DFT results

* amorphous SiO2 with 4.1 Si-CH3 per nm², one impact of a neutral 25 eV Ar atom, incident along the normal, on a line that passes 0.98 Å from H 1.2 Å above the top and 1.54 Å from H 1.4 Å above the top, slab at 0 K: r2SCAN molecular dynamics (remark: not checked against measurements; a longer run might end differently; one trajectory, not a mean; a learned potential made the glass) final number of broken substrate bonds 0.00